Computed values

LAK on r2SCAN geometries run on 3.0×10²¹ cm⁻³ Ti-doped SiC (polytype 4H, P63mc, C-site dopant fraction 6.25%), neutral impurity under periodic boundary conditions, cubic-like (k) site surrounded by 4 Si, site-symmetry group m (Cs), cell held at the undoped r2SCAN lattice, without spin-orbit coupling (remark: not checked against measurements; the structure may be peculiar to so small a cell) finished: calculated mean energy of the lowest Ti d level in the gap (above the valence band edge) = 0.930 eV, calculated bottom of the lowest Ti d level in the gap (above the valence band edge) = 0.54 eV, calculated top of the lowest Ti d level in the gap (above the valence band edge) = 1.22 eV, filling of the lowest Ti d level in the gap = 100 %, share on Ti of the lowest Ti d level in the gap = 36 %